DFT results

LaAu2Ag2 (I4/mmm)
functional: PET-OMat-S (machine-learned potential)
G_Hill: 13.04 GPa
Hill-averaged Young's modulus: 37.09 GPa
second-order elastic constant C11: 83.90 GPa
second-order elastic constant C12: 82.06 GPa
second-order elastic constant C13: 65.76 GPa
second-order elastic constant C33: 123.0 GPa

CdSnPAs (I212121)
functional: DFT (PBEsol)
G_Hill: 26.58 GPa
Hill-averaged Young's modulus: 69.36 GPa
Hill-averaged Poisson ratio: 0.305
longitudinal sound velocity vl (polycrystalline): 4.230 km s⁻¹
polycrystalline shear wave velocity: 2.241 km s⁻¹
Debye temperature derived from elastic moduli: 250.3 K

AlCaH6Na (F-43m)
functional: PET-OMAD-S+D3(BJ) (machine-learned potential)
G_Hill: 35.69 GPa
Hill-averaged Young's modulus: 86.49 GPa
second-order elastic constant C11: 99.89 GPa
second-order elastic constant C12: 25.06 GPa
second-order elastic constant C44: 34.58 GPa
Hill-averaged Poisson ratio: 0.212

Ca4GeO8Sr2 (I4/mmm)
functional: SevenNet-0+D3(BJ) (machine-learned potential)
G_Hill: 58.06 GPa
Hill-averaged Young's modulus: 146.3 GPa
max. Γ phonon freq. (computed cell): 544.9 cm⁻¹
alloy formation enthalpy from the Fm-3m parent compounds Ca6GeO8 and Sr6GeO8: 35.38 meV/atom
Hill-averaged Poisson ratio: 0.260
longitudinal sound velocity vl (polycrystalline): 6.712 km s⁻¹

AuIrNiTa (I-4m2)
functional: MACE-MPA-0 (machine-learned potential)
G_Hill: 89.29 GPa
Hill-averaged Young's modulus: 238.4 GPa
second-order elastic constant C11: 324.2 GPa
second-order elastic constant C12: 215.7 GPa
second-order elastic constant C13: 190.9 GPa
second-order elastic constant C33: 326.7 GPa

ordered CaMgSi0.5Ge2.5 (Pm)
functional: PET-OMAD-S (machine-learned potential)
G_Hill: 15.05 GPa
Hill-averaged Young's modulus: 40.79 GPa
max. Γ phonon freq. (computed cell): 353.2 cm⁻¹
alloy formation enthalpy from the Pmn21 parent compounds CaMgSi3 and CaMgGe3: -18.18 meV/atom
Hill-averaged Poisson ratio: 0.355
longitudinal sound velocity vl (polycrystalline): 4.279 km s⁻¹

ordered Cs0.25Rb0.25K0.5CdAs (C2/m)
functional: DFT (PBEsol)
G_Hill: 17.21 GPa
Hill-averaged Young's modulus: 42.81 GPa
max. Γ phonon freq. (computed cell): 203.7 cm⁻¹
alloy formation enthalpy from the P-3m1 parent compounds RbKCd2As2 and CsKCd2As2: 2.205 meV/atom
Hill-averaged Poisson ratio: 0.243
longitudinal sound velocity vl (polycrystalline): 3.300 km s⁻¹

Ag2Br4Pb (C2/m)
functional: HSE06 hybrid DFT
remark: doubtful: the cell is unstable against strain in DFT
G_Hill: 4.49 GPa
Hill-averaged Young's modulus: 11.75 GPa
Hill-averaged Poisson ratio: 0.309
longitudinal sound velocity vl (polycrystalline): 1.776 km s⁻¹
polycrystalline shear wave velocity: 0.933 km s⁻¹
Debye temperature derived from elastic moduli: 95.73 K

ordered YSc0.5In0.5N2 (P4/mmm)
functional: MACE-MPA-0 (machine-learned potential)
G_Hill: 117.4 GPa
Hill-averaged Young's modulus: 282.7 GPa
second-order elastic constant C11: 309.1 GPa
second-order elastic constant C12: 81.84 GPa
second-order elastic constant C13: 83.82 GPa
second-order elastic constant C33: 313.9 GPa

Ag2SnZn (I-4m2)
functional: MACE-MPA-0 (machine-learned potential)
G_Hill: 7.95 GPa
Hill-averaged Young's modulus: 22.87 GPa
second-order elastic constant C11: 76.39 GPa
second-order elastic constant C12: 57.86 GPa
second-order elastic constant C13: 51.51 GPa
second-order elastic constant C33: 85.19 GPa

HfIrMgTl (F-43m)
functional: PET-OMAD-S (machine-learned potential)
G_Hill: 20.48 GPa
Hill-averaged Young's modulus: 58.55 GPa
second-order elastic constant C11: 139.3 GPa
second-order elastic constant C12: 137.7 GPa
second-order elastic constant C44: 64.41 GPa
Hill-averaged Poisson ratio: 0.429

AgAl2ITe3 (Cm)
functional: MACE-MPA-0 (machine-learned potential)
G_Hill: 11.13 GPa
Hill-averaged Young's modulus: 28.68 GPa
Hill-averaged Poisson ratio: 0.288
longitudinal sound velocity vl (polycrystalline): 2.859 km s⁻¹
polycrystalline shear wave velocity: 1.559 km s⁻¹
Debye temperature derived from elastic moduli: 158.6 K

ordered Sc2S2Te0.5Se0.5 (C2/m)
functional: PET-MAD-S 1.6 (machine-learned potential)
G_Hill: 33.54 GPa
Hill-averaged Young's modulus: 83.05 GPa
Hill-averaged Poisson ratio: 0.238
longitudinal sound velocity vl (polycrystalline): 5.251 km s⁻¹
polycrystalline shear wave velocity: 3.078 km s⁻¹
Debye temperature derived from elastic moduli: 351.5 K

As2Ge (Pa-3)
functional: PET-OMAD-S (machine-learned potential)
G_Hill: 33.98 GPa
Hill-averaged Young's modulus: 86.73 GPa
second-order elastic constant C11: 104.8 GPa
second-order elastic constant C12: 44.41 GPa
second-order elastic constant C44: 36.77 GPa
Hill-averaged Poisson ratio: 0.276

MoNbNi (Ima2)
functional: SevenNet-0 (machine-learned potential)
G_Hill: 43.55 GPa
Hill-averaged Young's modulus: 122.9 GPa
Hill-averaged Poisson ratio: 0.411
longitudinal sound velocity vl (polycrystalline): 5.612 km s⁻¹
polycrystalline shear wave velocity: 2.183 km s⁻¹
Debye temperature derived from elastic moduli: 298.8 K

CMg2Sc6 (Fm-3m)
functional: MACE-MPA-0 (machine-learned potential)
G_Hill: 27.63 GPa
Hill-averaged Young's modulus: 71.52 GPa
second-order elastic constant C11: 74.57 GPa
second-order elastic constant C12: 49.72 GPa
second-order elastic constant C44: 46.78 GPa
Hill-averaged Poisson ratio: 0.294

GaHf2P (P63/mmc)
functional: MACE-MPA-0 (machine-learned potential)
G_Hill: 64.46 GPa
Hill-averaged Young's modulus: 163.0 GPa
second-order elastic constant C11: 178.7 GPa
second-order elastic constant C12: 70.87 GPa
second-order elastic constant C13: 92.65 GPa
second-order elastic constant C33: 170.3 GPa

Ag2GeHgSe2Te2 (C2)
functional: MACE-MPA-0 (machine-learned potential)
G_Hill: 11.10 GPa
Hill-averaged Young's modulus: 30.14 GPa
max. Γ phonon freq. (computed cell): 214.9 cm⁻¹
Hill-averaged Poisson ratio: 0.357
longitudinal sound velocity vl (polycrystalline): 2.851 km s⁻¹
polycrystalline shear wave velocity: 1.343 km s⁻¹

Cu3Ni2Zr (P6/mmm)
functional: PET-OMat-S (machine-learned potential)
G_Hill: 62.32 GPa
Hill-averaged Young's modulus: 164.0 GPa
second-order elastic constant C11: 239.5 GPa
second-order elastic constant C12: 114.1 GPa
second-order elastic constant C13: 97.13 GPa
second-order elastic constant C33: 243.2 GPa

Hf2In2N (R-3m)
functional: MACE-MPA-0 (machine-learned potential)
G_Hill: 52.68 GPa
Hill-averaged Young's modulus: 137.0 GPa
second-order elastic constant C11: 184.7 GPa
second-order elastic constant C12: 64.30 GPa
second-order elastic constant C13: 75.76 GPa
second-order elastic constant C33: 235.3 GPa

AuC2GeHf4 (P-6m2)
functional: DFT (PBEsol)
G_Hill: 79.83 GPa
Hill-averaged Young's modulus: 207.1 GPa
second-order elastic constant C11: 289.6 GPa
second-order elastic constant C12: 103.2 GPa
second-order elastic constant C13: 111.3 GPa
second-order elastic constant C33: 298.5 GPa

Ca6SSe3Te2 (C2/m)
functional: PET-OMAD-S (machine-learned potential)
G_Hill: 30.67 GPa
Hill-averaged Young's modulus: 75.48 GPa
Hill-averaged Poisson ratio: 0.230
longitudinal sound velocity vl (polycrystalline): 4.699 km s⁻¹
polycrystalline shear wave velocity: 2.781 km s⁻¹
Debye temperature derived from elastic moduli: 306.9 K

AsNbZr (I4/mmm)
functional: HSE06 hybrid DFT
G_Hill: 60.95 GPa
Hill-averaged Young's modulus: 162.9 GPa
second-order elastic constant C11: 204.9 GPa
second-order elastic constant C12: 184.5 GPa
second-order elastic constant C13: 94.23 GPa
second-order elastic constant C33: 336.6 GPa

Ag2CdGeSe3Te (Cm)
functional: MACE-MPA-0 (machine-learned potential)
G_Hill: 11.67 GPa
Hill-averaged Young's modulus: 31.85 GPa
max. Γ phonon freq. (computed cell): 219.8 cm⁻¹
alloy formation enthalpy from the I-42m parent compounds Ag2CdGeTe4 and Ag2CdGeSe4: 2.570 meV/atom
Hill-averaged Poisson ratio: 0.365
longitudinal sound velocity vl (polycrystalline): 3.159 km s⁻¹